Within r²SCAN+rVV10, SnGaBa₂S₅ [Cmc2₁, no. 36] is found to have a mean Bader basin volume (Ba) of 25.7 Å³, a mean Bader basin volume (Ga) of 13.1 Å³, a mean Bader basin volume (Sn) of 18.2 Å³ and a mean Bader basin volume (S) of 29.5 Å³.

Within r²SCAN, Al₇Zn₂La₃ [R3̄m, no. 166] is found to have a mean Bader basin volume (La) of 23.4 Å³, a mean Bader basin volume (Zn) of 21.1 Å³ and a mean Bader basin volume (Al) of 19.3 Å³.

Sn₄Bi₂Se₇ [C2/m, no. 12] was studied in r²SCAN+rVV10, where its mean Bader basin volume (Bi) equals 24.3 Å³, its mean Bader basin volume (Sn) equals 23.6 Å³ and its mean Bader basin volume (Se) equals 32.3 Å³.

Sn₂AgNaI₆ [R3, no. 146] was studied in r²SCAN+rVV10, where its mean Bader basin volume (Na) equals 10.0 Å³, its mean Bader basin volume (Ag) equals 21.1 Å³, its mean Bader basin volume (Sn) equals 25.2 Å³ and its mean Bader basin volume (I) equals 48.5 Å³.

Within r²SCAN, RhFe₂ [Cmcm, no. 63] is found to have a mean Bader basin volume (Fe) of 11.1 Å³ and a mean Bader basin volume (Rh) of 16.4 Å³.

Within r²SCAN+U, Cs2LiCoO4 [Fddd] is found to have a mean Bader basin volume (Cs) of 35.3 Å³, a mean Bader basin volume (Li) of 2.8 Å³, a mean Bader basin volume (Co) of 9.1 Å³ and a mean Bader basin volume (O) of 18.6 Å³.

Within r²SCAN+rVV10, Hf₅P₂Te₄ [R3̄m, no. 166] is found to have a mean Bader basin volume (Hf) of 14.5 Å³, a mean Bader basin volume (P) of 22.9 Å³ and a mean Bader basin volume (Te) of 33.3 Å³.

Within r²SCAN, Ir₄Co₃Fe [I4/mmm, no. 139] is found to have a mean Bader basin volume (Fe) of 9.2 Å³, a mean Bader basin volume (Co) of 9.6 Å³ and a mean Bader basin volume (Ir) of 16.1 Å³.

Within r²SCAN, K₂VO₆P [P2₁/c, no. 14] is found to have a mean Bader basin volume (K) of 20.5 Å³, a mean Bader basin volume (V) of 7.3 Å³, a mean Bader basin volume (P) of 2.9 Å³ and a mean Bader basin volume (O) of 17.9 Å³.

Within r²SCAN+rVV10, NiTa₂Te₅ [Cmcm, no. 63] is found to have a mean Bader basin volume (Ni) of 13.6 Å³, a mean Bader basin volume (Ta) of 15.1 Å³ and a mean Bader basin volume (Te) of 34.2 Å³.

Within r²SCAN, Bi₃Ra₄LiO₁₂ [Im3̄m, no. 229] is found to have a mean Bader basin volume (Li) of 3.7 Å³, a mean Bader basin volume (Ra) of 26.0 Å³, a mean Bader basin volume (Bi) of 12.2 Å³ and a mean Bader basin volume (O) of 14.6 Å³.

SnPdV₆ [Pm3̄, no. 200] was studied in r²SCAN, where its mean Bader basin volume (V) equals 12.5 Å³, its mean Bader basin volume (Pd) equals 20.8 Å³ and its mean Bader basin volume (Sn) equals 22.3 Å³.

Ni₂Y₇Se₂ [Imm2, no. 44] was studied in r²SCAN, where its mean Bader basin volume (Y) equals 20.0 Å³, its mean Bader basin volume (Ni) equals 33.0 Å³ and its mean Bader basin volume (Se) equals 32.2 Å³.

Pt₆Fe₅Cr [Cmmm, no. 65] was studied in r²SCAN, where its mean Bader basin volume (Cr) equals 9.8 Å³, its mean Bader basin volume (Fe) equals 10.2 Å³ and its mean Bader basin volume (Pt) equals 17.9 Å³.

Within r²SCAN, KCm₂F₈ [C2/m, no. 12] is found to have a mean Bader basin volume (K) of 19.3 Å³, a mean Bader basin volume (Cm) of 15.2 Å³ and a mean Bader basin volume (F) of 14.3 Å³.

Ba₂LiCsI₆ [R3, no. 146] was studied in r²SCAN+rVV10, where its mean Bader basin volume (Cs) equals 40.8 Å³, its mean Bader basin volume (Li) equals 4.7 Å³, its mean Bader basin volume (Ba) equals 30.1 Å³ and its mean Bader basin volume (I) equals 60.0 Å³.

Within r²SCAN, Ni₁₂Cr₃V [P4/mmm, no. 123] is found to have a mean Bader basin volume (V) of 9.0 Å³, a mean Bader basin volume (Cr) of 9.8 Å³ and a mean Bader basin volume (Ni) of 11.4 Å³.

PrTe2Se [Cmcm] was studied in r²SCAN+rVV10, where its mean Bader basin volume (Pr) equals 20.6 Å³, its mean Bader basin volume (Te) equals 32.5 Å³ and its mean Bader basin volume (Se) equals 32.1 Å³.

Rh₇Lu₄Ge₆ [Im3̄m, no. 229] was studied in r²SCAN, where its mean Bader basin volume (Lu) equals 13.3 Å³, its mean Bader basin volume (Rh) equals 18.1 Å³ and its mean Bader basin volume (Ge) equals 16.9 Å³.

SrNi4Si2 [I4/mcm] was studied in r²SCAN, where its mean Bader basin volume (Sr) equals 16.5 Å³, its mean Bader basin volume (Ni) equals 12.7 Å³ and its mean Bader basin volume (Si) equals 15.3 Å³.

ZnBaF₄ [I4/mcm, no. 140] was studied in r²SCAN, where its mean Bader basin volume (Ba) equals 23.4 Å³, its mean Bader basin volume (Zn) equals 11.2 Å³ and its mean Bader basin volume (F) equals 15.7 Å³.

HfZr4N5 [I4/m] was studied in r²SCAN, where its mean Bader basin volume (Hf) equals 11.0 Å³, its mean Bader basin volume (Zr) equals 11.5 Å³ and its mean Bader basin volume (N) equals 12.5 Å³.

Within r²SCAN+rVV10, C₁₀H₁₁FeN₄O₃S [P1̄, no. 2] is found to have a mean Bader basin volume (Fe) of 11.0 Å³, a mean Bader basin volume (C) of 9.7 Å³, a mean Bader basin volume (O) of 16.7 Å³, a mean Bader basin volume (N) of 13.5 Å³, a mean Bader basin volume (H) of 6.2 Å³ and a mean Bader basin volume (S) of 28.8 Å³.

Within r²SCAN+U, Cu2ZnOsO6 [C2/c] is found to have a mean Bader basin volume (Cu) of 11.8 Å³, a mean Bader basin volume (Zn) of 8.7 Å³, a mean Bader basin volume (Os) of 9.4 Å³ and a mean Bader basin volume (O) of 11.8 Å³.

Within r²SCAN+U, CuLiF₃ [Cc, no. 9] is found to have a mean Bader basin volume (Li) of 3.0 Å³, a mean Bader basin volume (Cu) of 8.9 Å³ and a mean Bader basin volume (F) of 13.3 Å³.

Within r²SCAN, MnCu5Ge2 [P4/mmm] is found to have a mean Bader basin volume (Mn) of 11.2 Å³, a mean Bader basin volume (Cu) of 11.9 Å³ and a mean Bader basin volume (Ge) of 15.6 Å³.

Ag₄La [I4/mmm, no. 139] was studied in r²SCAN, where its mean Bader basin volume (La) equals 22.5 Å³ and its mean Bader basin volume (Ag) equals 21.7 Å³.

RhThSiH [P4/nmm, no. 129] was studied in r²SCAN, where its mean Bader basin volume (Th) equals 21.2 Å³, its mean Bader basin volume (Rh) equals 17.9 Å³, its mean Bader basin volume (Si) equals 16.5 Å³ and its mean Bader basin volume (H) equals 7.4 Å³.

Within r²SCAN+rVV10, BiSrBaAt [R3m, no. 160] is found to have a mean Bader basin volume (Ba) of 31.6 Å³, a mean Bader basin volume (Sr) of 22.9 Å³, a mean Bader basin volume (Bi) of 61.7 Å³ and a mean Bader basin volume (At) of 62.0 Å³.

PtTi₃C [Imma, no. 74] was studied in r²SCAN, where its mean Bader basin volume (Ti) equals 9.7 Å³, its mean Bader basin volume (Pt) equals 28.7 Å³ and its mean Bader basin volume (C) equals 13.2 Å³.

MoFeSr₂O₆ [C2/m, no. 12] was studied in r²SCAN+U, where its mean Bader basin volume (Sr) equals 15.7 Å³, its mean Bader basin volume (Fe) equals 7.4 Å³, its mean Bader basin volume (Mo) equals 8.9 Å³ and its mean Bader basin volume (O) equals 12.6 Å³.

AcLiCs₂Cl₆ [Fm3̄m, no. 225] was studied in r²SCAN+rVV10, where its mean Bader basin volume (Cs) equals 39.5 Å³, its mean Bader basin volume (Li) equals 3.6 Å³, its mean Bader basin volume (Ac) equals 23.5 Å³ and its mean Bader basin volume (Cl) equals 34.3 Å³.